When the reaction Hf(NMe2)4 → C8H23HfN4* + H* (by C-H scission; Hf(NMe2)4 = tetrakis(dimethylamido)hafnium) at a full inhibitor layer of N,N-dimethylaniline (bound by PhNMe2 → C8H10N* + ½ H2; 2.0 per nm²) on W(110) (clean surface) (lateral cell area: 1.48 nm²) is calculated with r²SCAN+rVV10 (remark: not checked against measurements), the transition-state energy referenced to the reactants at infinite separation is 0.46 eV, the activation barrier from the adsorbed state is 1.37 eV, the inhibitor-induced shift in transition-state energy (inhibited minus uninhibited surface, each at its best site) is 4.08 eV and the ΔE$_{r}$ for forming the adsorbed products from the non-interacting reactants is -0.34 eV.
We ran r²SCAN on an O atom (bonded to 1 In and 2 Zn; 3.56 Å from the defect) at an O vacancy (charge 0; the missing O was bonded to 1 Ga and 3 Zn; nearest metals Ga at 1.6 Å, Zn at 1.7 Å, Zn at 2.5 Å, Zn at 2.6 Å and Zn at 3.7 Å) in a-InGaZnO$_{4}$ at a low density of 5.24 g/cm³ (remark: such values missed their lab check; a learned potential made the glass) and found that its ¹⁷O C_Q is 4.92 MHz and its quadrupolar asymmetry is 0.45.
When the reaction CF3C2H4SH → C3H4F3S* + H* (by C-H scission) on Cu(111) (clean surface) (surface cell area 0.88 nm², p = 10 Pa) is calculated with transition-state theory on rev-vdW-DF2//r²SCAN+rVV10 (remark: this method missed its lab check on sticking probabilities; with estimated vibrations), the log10(k/s⁻¹) from the adsorbed state at 250 °C is -0.4.
When a polar o-phase (Pca21) HfO$_{2}$ (100) film with 6 layers of metal ions and vacuum on both sides (c as the polar axis, lateral cell dimensions optimized, areas of the unrelaxed slab, no adsorbates) is calculated with r²SCAN+rVV10 (remark: not checked against measurements; the film left that phase as it relaxed, and what it became depends on the search), the eff. coordination no., cation layer 1 from the surface, avg. of both faces is 5.2, the eff. coordination no., cation layer 2 from the surface, avg. of both faces is 6.3 and the eff. coordination no., cation layer 3 from the surface, avg. of both faces is 6.7.